Computed values

formula; symmetry; method; remark; heat of formation [eV per atom]
niobyl arsenate (NbAsO5); Pnma; SevenNet-0+D3(BJ) (machine-learned potential); -; -1.87
MgZnSiO4; C2/m; DFT-LDA; doubtful: it includes the strain energy of another functional's geometry; -2.61